First-principles data

We ran r2SCAN on tetragonal Hf2TaPt9 (P4/mmm) and found that its ε″ (interband, 0.5 eV) is 21, its ε″ (interband, 0.75 eV) is 10, its ε″ (interband, 1 eV) is 8.6, its ε″ (interband, 1.25 eV) is 15, its ε″ (interband, 1.5 eV) is 26 and its ε″ (interband, 2 eV) is 29. We ran r2SCAN on monoclinic Cu2ZrTeSeS (C2/m) and found that its me* is 0.42 mₑ. We ran r2SCAN+U on monoclinic PbTiF5 (C2/c) and found that its energy separation to the next valence band of the same spin is 2.75 eV. We ran r2SCAN+rVV10 on Na3Bi2PuTe6 (C2/m) and found that its total magnetic moment per atom is 0.4 Bohr magnetons per atom. When tetragonal Hf4MnFe3 (P4/mmm) is calculated with r2SCAN, the elastic modulus c11 is 240 GPa, the elastic modulus c12 is 58.9 GPa, the elastic modulus c13 is 69.2 GPa, the elastic modulus c33 is 242 GPa, the elastic modulus c44 is 63.8 GPa and the elastic modulus c66 is 69.0 GPa. When monoclinic CsRbTiSe2S (C2/m) is calculated with r2SCAN+rVV10, the mean net atomic charge of Cs from Bader analysis is 0.81 e, the mean net atomic charge of Rb from Bader analysis is 0.82 e, the mean net atomic charge of Ti from Bader analysis is 1.71 e, the mean net atomic charge of Se from Bader analysis is -1.09 e and the mean net atomic charge of S from Bader analysis is -1.15 e. We ran r2SCAN on tetragonal Sc5RhGa4 (P4/mmm) and found that its elastic shear modulus is 37.2 GPa, its Young's modulus E is 98.4 GPa, its Poisson's ratio (μ) is 0.32, its density is 5.52 g/cm^3, its B is 92.6 GPa and its AU is 3.6. We ran r2SCAN on monoclinic KV5Se8 (Cm) and found that its shortest V–Se bond length is 2.40 Å and its shortest K–Se bond length is 3.37 Å. We ran r2SCAN on PtIn3Ga3Ge2 (P-62m) and found that its ρλ along the worst axis is 13.9 ×10⁻¹⁶ Ω m². We ran r2SCAN on Co2CuGa3 (P4/mmm) and found that its total magnetic moment per atom is 0.0 Bohr magnetons per atom. When K4RuO4 (I4/m) is calculated with r2SCAN, the volume per atom is 18 Å³/atom. We ran r2SCAN on monoclinic Na3Sc2InS6 (C2/m) and found that its Bader volume averaged over Na sites is 9.1 Å^3, its Bader volume averaged over Sc sites is 10.2 Å^3, its Bader volume averaged over In sites is 14.9 Å^3 and its Bader volume averaged over S sites is 30.5 Å^3. When monoclinic LaCoIn (C2/m) is calculated with r2SCAN, the lanthanum 5d occupation number per atom is 2.3, the DOS-weighted average of E − EF over occupied La 5d states is -2.23 eV, the lanthanum 4f occupation number per atom is 0.3, the DOS-weighted average of E − EF over occupied La 4f states is -1.38 eV, the cobalt 3d occupation number per atom is 7.9 and the DOS-weighted average of E − EF over occupied Co 3d states is -1.70 eV. When monoclinic Ca2CuIn3 (Cm) is calculated with r2SCAN, the ε″ (interband, 3 eV) is 11 and the ε″ (interband, 5 eV) is 4.7. When tetragonal La2Ni4GeSi3 (P-4m2) is calculated with r2SCAN, the mean net atomic charge of La from Bader analysis is 1.53 e, the mean net atomic charge of Ni from Bader analysis is -0.56 e, the mean net atomic charge of Ge from Bader analysis is -0.21 e and the mean net atomic charge of Si from Bader analysis is -0.20 e. When cubic Ba2MnTeO6 (Fm-3m) is calculated with r2SCAN+U, the total magnetic moment per atom is 0.0 Bohr magnetons per atom.